Simulation summary

monoclinic Ni19Ge12 in C2, no. 5 | r2SCAN, Reuss's bound at 300 K | Reuss bulk modulus at 300 K by r2SCAN 162.6 GPa
cubic FeCo3 in Pm-3m, no. 221 | r2SCAN, Reuss's bound at 300 K | Reuss bulk modulus at 300 K by r2SCAN 193.0 GPa